First-principles data

formula; symmetry; case; theory; remark; result
Ca5Ge3H; I4/mcm; -; revPBE; doubtful; density of states within about 0.4 eV of the Fermi level 0.427 states/eV per atom
OsTcO6; P4/mmm; pressurized to 8 GPa; RPBE; -; volume 13.1 Å³/atom
CdHgBe3Se5; Imm2; +2.4% strain applied along the [100] axis; MACE-MPA-0+D3(BJ) (machine-learned potential); -; "energy relative to the unstrained cell 2.827 meV/atom; uniaxial stress, positive in tension 1.778 GPa"
Mo2ReS5Se; P3m1; -; r²SCAN; -; theoretical band gap 0.00 eV
CdAs; P63/mmc; -; LAK; -; theoretical band gap 0.00 eV
tantalum diselenide; -; two-dimensional crystal; r²SCAN; -; work function 4.72 eV
MnCoPdNi; Pmm2; ε_biax = +0.75% in the (100) plane; GGA-PBEsol; -; "density of states within about 0.2 eV of the Fermi level 0.825 states/eV per atom; mean Fermi velocity 2.783 10⁵ m/s; spin polarisation near the Fermi level -39.29 %; largest spin moment on one atom 3.253 μB; energy relative to the unstrained cell 1.608 meV/atom; mean in-plane stress, positive in tension 2.844 GPa"
TaTi3Si4; Pmmm; -; PET-OMat-S (machine-learned potential); -; volume 15.0 Å³/atom
WTaTe4; -; two-dimensional crystal; LDA; -; density of states within about 0.2 eV of the Fermi level 0.261 states/eV per atom
Ga3AlN4; Pm; -; RPBE; -; hole mass (harmonic mean over directions) 0.582 m_e
Sn3Si5; P-43m; -; PET-OMat-S (machine-learned potential); -; lowest optical phonon at the zone centre (negative if imaginary) 68.37 cm⁻¹
SnGeIn4Te8; -; sheet; GGA-PBE; -; density of states within about 0.2 eV of the Fermi level 0.259 states/eV per atom
SnSiO4; Cmmm; ε_biax = +2% in the (010) plane; rigid-ion Morse (force field); -; "energy relative to the unstrained cell 16.41 meV/atom; mean in-plane stress, positive in tension 12.51 GPa"
AlB2N3; Cmcm; pressurized to 4 GPa; HSE06@PBE; -; theoretical smallest direct gap 4.307 eV
In3Al5N8; P3m1; +1.5% strain applied along the [0001] axis; PET-OMAD-S (machine-learned potential); -; volume 12.4 Å³/atom
Hg3Sb2; Pn-3m; -; r²SCAN; -; volume 31.8 Å³/atom